With r²SCAN+rVV10, we obtain for a film of PrMg(111) on GaF<sub>3</sub>(0001) a closest atomic contact across the interface of 2.03 Å and an interface dipole barrier of -3.52 eV.

Calculations on a film of LuPd(110) on Ca<sub>3</sub>WO<sub>6</sub>(10-1) with r²SCAN+rVV10 yield a closest atomic contact across the interface of 2.02 Å and an interface dipole barrier of 0.48 eV.